According to r²SCAN, the (130) facet of HfTiO (Cmmm) has a surface energy of 1.9 J/m^2.

At the Boltzmann equation in PET-MAD, on a structure that the potential relaxed and DFT didn't level, GeSe2 (I-42d) (temperature: 300) shows a mean phonon thermal conductivity κph at room temperature from the Peierls-Boltzmann equation with a learned interatomic potential of 4.04 W/(m K), a lattice thermal conductivity (LTC) along the highest-LTC direction, MLFF-based BTE, 300 K of 4.95 W/(m K), a lowest principal lattice thermal conductivity (LTC) at room temperature from a phonon BTE calculation with a machine learning potential (MLP) of 3.59 W/(m K), a lattice thermal conductivity anisotropy ratio κ_max/κ_min at room temperature (BTE, machine-learned potential) of 1.38, an average isotopically pure lattice thermal conductivity at room temperature (BTE, machine-learning potential) of 4.18 W/(m K) and an avg. phonon linewidth/frequency (300 K, BTE, ML potential) of 0.87 %.

According to Boltzmann equation in PET-MAD, on a structure that the potential relaxed and DFT didn't, LiGe2N3 (Cmc21) (temperature: 300) has a mean phonon thermal conductivity κph at room temperature from the Peierls-Boltzmann equation with a learned interatomic potential of 50.95 W/(m K), a lattice thermal conductivity (LTC) along the highest-LTC direction, MLFF-based BTE, 300 K of 59.70 W/(m K), a lowest principal lattice thermal conductivity (LTC) at room temperature from a phonon BTE calculation with a machine learning potential (MLP) of 39.93 W/(m K), a lattice thermal conductivity anisotropy ratio κ_max/κ_min at room temperature (BTE, machine-learned potential) of 1.49, an average isotopically pure lattice thermal conductivity at room temperature (BTE, machine-learning potential) of 56.51 W/(m K) and an avg. phonon linewidth/frequency (300 K, BTE, ML potential) of 0.45 %.

According to HSE06, Cs3Bi7 (P212121) has a calculated band gap Eg of 0.5 eV.

According to r²SCAN+rVV10, Rb8HfS4 (F-43m) has a ΔHf of -1.0 eV per atom.

According to r²SCAN, Ca7Sn2Bi2 (R-3m) has a G of 18 GPa and an E-modulus of 45 GPa.

According to r²SCAN, Zn5Sn3VN9 (P21) has a mean atomic volume of 13 A^3/atom.

According to r²SCAN, LiMnAu (P4/nmm) has a mean atomic volume of 16 A^3/atom.